Computed values

| Formula | Space group | Case | Theory | Work function [eV] |
|---|---|---|---|---|
| monoclinic AlPt₂Mg | P2₁ | (001) facet, 10.0 Å thick layer | GGA-PBEsol | 4.02 |
| trigonal NiPtSi | P3m1 | (112̄0) facet, 3.9 Å thick layer | RPBE | 4.68 |
| tetragonal InCr₂ | I4/mmm | (100) facet, 9.0 Å thick layer | r²SCAN | 4.05 |
| Ti | - | (101̄0) thin film, t ≈ 13 Å, outermost Ti atoms replaced with Ta | r²SCAN | 4.02 |